Fe1 Mn2 Zn1 (space group F4̄3m) was studied in PBEsol (remark: doubtful; without LO-TO splitting), where its maximum zone-center phonon frequency (no LO-TO splitting) equals 268 1/cm.